| compound | symmetry | system | method | result |
|---|---|---|---|---|
| CuZrSiP | P4/nmm, tetragonal | (100) facet, 7.1 Å film | r²SCAN | mean nearest-neighbour (NN) spacing 2.418 angstrom; slab thickness between the outermost nuclei 5.635 angstrom; minimum nearest-neighbour distance 2.253 angstrom |
| HfTl2Se3 | P2_1/m, monoclinic | 2D sheet, 1 layer | r2SCAN+rVV10 | mean nearest-neighbour (NN) spacing 2.771 angstrom; geometric thickness (center to center of the outermost atoms) 10.28 angstrom; a 3.878 angstrom; unit cell dimension b 8.089 angstrom |
| Pd5Fe2 | C2/c, monoclinic | (001) facet, 10.5 Å film | PBEsol | mean nearest-neighbour (NN) spacing 2.551 angstrom; slab thickness between the outermost nuclei 9.654 angstrom; minimum nearest-neighbour distance 2.437 angstrom |
| Sn2PdMg2 | I4_1/amd, tetragonal | (001) facet, 14.7 Å film | r²SCAN | mean nearest-neighbour (NN) spacing 2.748 angstrom; slab thickness between the outermost nuclei 13.00 angstrom; minimum nearest-neighbour distance 2.687 angstrom |
| Ni4Si | I4/m, tetragonal | (110) facet, 7.7 Å film | r²SCAN | mean nearest-neighbour (NN) spacing 2.347 angstrom; slab thickness between the outermost nuclei 6.551 angstrom; minimum nearest-neighbour distance 2.315 angstrom |
| BiHfMg | P4/nmm, tetragonal | (100) facet, 4.3 Å film | r²SCAN | mean nearest-neighbour (NN) spacing 3.009 angstrom; slab thickness between the outermost nuclei 3.027 angstrom; minimum nearest-neighbour distance 2.947 angstrom |
| CuAgS | Pnma, orthorhombic | (100) facet, 4.0 Å film | r²SCAN | mean nearest-neighbour (NN) spacing 2.361 angstrom; slab thickness between the outermost nuclei 2.849 angstrom; minimum nearest-neighbour distance 2.255 angstrom |
| InPdBa | C2/m, monoclinic | (010) facet, 4.7 Å film | r²SCAN | mean nearest-neighbour (NN) spacing 2.793 angstrom; slab thickness between the outermost nuclei 2.878 angstrom; minimum nearest-neighbour distance 2.670 angstrom |
| Ta2VC2 | - | (11-20) film, about 9 Å thick (on the ordered crystal's own axes), with Hf for the outermost Ta | PBEsol | mean nearest-neighbour (NN) spacing 2.056 angstrom; geometric thickness (center to center of the outermost atoms) 7.853 angstrom; minimum distance d_min from a substitution site to any atom in the rest of the slab 2.110 angstrom |
| PdPtTe4 | - | (110)-cut slab, about 12 Å thick (on the ordered crystal's own axes), with S for the outermost Te | PBEsol | mean nearest-neighbour (NN) spacing 2.568 angstrom; geometric thickness (center to center of the outermost atoms) 10.53 angstrom; minimum distance d_min from a substitution site to any atom in the rest of the slab 2.275 angstrom |
| PtTa5 | C2/m, monoclinic | (100) facet, 4.8 Å film | r²SCAN | mean nearest-neighbour (NN) spacing 2.693 angstrom; slab thickness between the outermost nuclei 2.850 angstrom; minimum nearest-neighbour distance 2.675 angstrom |
| ZrPdNiSn | F-43m | (110) surface, 6.8 Å film | r²SCAN | mean nearest-neighbour (NN) spacing 2.696 angstrom; slab thickness between the outermost nuclei 4.671 angstrom; minimum nearest-neighbour distance 2.600 angstrom |
| ThPt2B2C | I4/mmm | (100) surface, 7.6 Å film | r²SCAN | mean nearest-neighbour (NN) spacing 1.904 angstrom; slab thickness between the outermost nuclei 6.020 angstrom; minimum nearest-neighbour distance 1.491 angstrom |
| In2Mg7 | P-31m, trigonal | (11-20) facet, 11.0 Å film | r²SCAN | mean nearest-neighbour (NN) spacing 3.044 angstrom; slab thickness between the outermost nuclei 9.651 angstrom; minimum nearest-neighbour distance 2.986 angstrom |
| AlMo | Fd-3m, cubic | (001) facet, 4.6 Å film | r²SCAN | mean nearest-neighbour (NN) spacing 2.677 angstrom; slab thickness between the outermost nuclei 3.086 angstrom; minimum nearest-neighbour distance 2.676 angstrom |
| Al2Au8Mg | C2/m, monoclinic | (001) facet, 12.4 Å film | PBEsol | mean nearest-neighbour (NN) spacing 2.653 angstrom; slab thickness between the outermost nuclei 11.41 angstrom; minimum nearest-neighbour distance 2.583 angstrom |
| W2Al | P-3m1 | (11-20) surface, 6.6 Å film | r²SCAN | mean nearest-neighbour (NN) spacing 2.616 angstrom; slab thickness between the outermost nuclei 4.711 angstrom; minimum nearest-neighbour distance 2.563 angstrom |
| SnAg2BeTe4 | I-42m, tetragonal | (100) facet, 15.1 Å film | r²SCAN | mean nearest-neighbour (NN) spacing 2.604 angstrom; slab thickness between the outermost nuclei 15.14 angstrom; minimum nearest-neighbour distance 2.461 angstrom |
| In2AgNaTe4 | I-42m, tetragonal | (100) facet, 6.4 Å film | HSE06 | mean nearest-neighbour (NN) spacing 2.731 angstrom; slab thickness between the outermost nuclei 7.069 angstrom; minimum nearest-neighbour distance 2.612 angstrom |
| BaCuSn3 | I4mm | (100) surface, 9.8 Å film | PBEsol | mean nearest-neighbour (NN) spacing 2.798 angstrom; slab thickness between the outermost nuclei 7.449 angstrom; minimum nearest-neighbour distance 2.543 angstrom |
| ScNb2B6 | P6/mmm | (10-10) surface, 13.9 Å film | r²SCAN | mean nearest-neighbour (NN) spacing 2.000 angstrom; slab thickness between the outermost nuclei 12.39 angstrom; minimum nearest-neighbour distance 1.769 angstrom |
| InAu4Si | P-1, triclinic | (100) facet, 8.9 Å film | PBEsol | mean nearest-neighbour (NN) spacing 2.508 angstrom; slab thickness between the outermost nuclei 7.128 angstrom; minimum nearest-neighbour distance 2.390 angstrom |
| Cd2HgSeTe2 | Cm | (010) surface, 9.0 Å film | HSE06 | mean nearest-neighbour (NN) spacing 2.680 angstrom; slab thickness between the outermost nuclei 7.423 angstrom; minimum nearest-neighbour distance 2.594 angstrom |
| Hg2Cd2SSe3 | P3m1, trigonal | (11-20) facet, 4.3 Å film | r²SCAN | mean nearest-neighbour (NN) spacing 2.529 angstrom; slab thickness between the outermost nuclei 2.671 angstrom; minimum nearest-neighbour distance 2.450 angstrom |
| Ta4ZrC5 | I4/mmm, tetragonal | (001) facet, 11.2 Å film | r²SCAN | mean nearest-neighbour (NN) spacing 2.180 angstrom; slab thickness between the outermost nuclei 9.109 angstrom; minimum nearest-neighbour distance 2.068 angstrom |
| tetragonal CsAuBr3 perovskite | I4/mmm | (100) surface, 3.8 Å film | r²SCAN | mean nearest-neighbour (NN) spacing 2.695 angstrom; slab thickness between the outermost nuclei 3.473 angstrom; minimum nearest-neighbour distance 2.392 angstrom |
| HgCuSI | Pna2_1, orthorhombic | (100) facet, 10.6 Å film | HSE06 | mean nearest-neighbour (NN) spacing 2.380 angstrom; slab thickness between the outermost nuclei 8.913 angstrom; minimum nearest-neighbour distance 2.258 angstrom |
| BaCaNi4Ge2 | P-6m2 | (11-20) surface, 6.1 Å film | r²SCAN | mean nearest-neighbour (NN) spacing 2.482 angstrom; slab thickness between the outermost nuclei 5.122 angstrom; minimum nearest-neighbour distance 2.290 angstrom |
| Rh3V2 | Immm, orthorhombic | (010) facet, 7.1 Å film | PBEsol | mean nearest-neighbour (NN) spacing 2.438 angstrom; slab thickness between the outermost nuclei 5.496 angstrom |
| VTiN | P3m1, trigonal | (11-20) facet, 4.3 Å film | PBEsol | mean nearest-neighbour (NN) spacing 1.926 angstrom; slab thickness between the outermost nuclei 2.867 angstrom; minimum nearest-neighbour distance 1.871 angstrom |
| Mn4YSi2 | Cmmm, orthorhombic | (100) facet, 9.6 Å film | r²SCAN | mean nearest-neighbour (NN) spacing 2.367 angstrom; slab thickness between the outermost nuclei 7.984 angstrom; minimum nearest-neighbour distance 2.173 angstrom |
| In2PdLa2 | C2/m, monoclinic | (010) facet, 8.0 Å film | r²SCAN | mean nearest-neighbour (NN) spacing 2.797 angstrom; slab thickness between the outermost nuclei 7.045 angstrom; minimum nearest-neighbour distance 2.650 angstrom |